The P_{As} defect (4-fold site) in Ca2MgRh4As3 (space group P-4m2) (1 out of 12) was studied in MACE-MPA-0 (machine-learned potential), where its substitution energy equals -0.27 eV.